[r2SCAN+rVV10] CaTiTeO6 in P312: bulk modulus = 116 GPa
[DFT-r2SCAN] Ti2NH in #141: volume = 9.4 Å³ per atom